DFT results

- reconstructed bare monoclinic HfO<sub>2</sub>(001), then sulfur-substituted (S for O, 2.8 per 100 Å²), recoil ejection of S from the surface, PKA: outermost S with 2 S–Hf bonds to the surface, E<sub>PKA</sub> = 8.662 eV, direction: outward normal, cell: 1.06 nm², temperature: 0 K, one trajectory: r2SCAN molecular dynamics kinetic energy of the S along the normal (at 7.59 fs) 7.73 eV, kinetic energy of the S along the normal (at 15.97 fs) 5.71 eV, kinetic energy of the S along the normal (at 24.22 fs) 3.92 eV, kinetic energy of the S along the normal (at 36.74 fs) 2.22 eV, kinetic energy of the S along the normal (at 53.17 fs) 1.40 eV, kinetic energy of the S along the normal (at 71.17 fs) 0.98 eV
- clean Ru(0001), band of the symmetric Ru-C stretch of CH3 bonded to three Ru (one mode per cell) at the reacting site before the step Me* → CH2* + H* (earlier: Me is adsorbed alone), cell area 1.0 nm²: rev-vdW-DF2 (remark: such values missed their lab check in r2SCAN+rVV10) harmonic wavenumber 385 cm-1